Compound	Case	Theory	Remark	E_TS − E_IS, with the adsorbed reactant as initial state [eV]	Transition-state level on the energy profile, with the gas-phase reactant as zero [eV]
reaction Ru(Me-amd)2(CO)2* → Ru(CH3NC(CH3)NCH2)(Me-amd)(CO)2* + H* on Ru(10-11)	Me-amd: N,N'-dimethylacetamidinate	r²SCAN+rVV10//rev-vdW-DF2	the same calculation in rev-vdW-DF2 missed its lab check	0.30	-5.86